Simulation summary

Within r²SCAN on r²SCAN+rVV10 geometries, intact adsorbed ZrCl4 on dehydrated amorphous SiO₂ surface exposing strained silicon atoms and bearing 1.4 free OH groups per square nanometer (θ = 0.69 nm⁻²) (remark: one small patch, and a learned potential made the glass; the surface is metastable, as it has a lower form; at best metastable, as a reacted form is lower) is found to have a ΔE_vac relative to the adsorbate-free surface of 0.26 eV.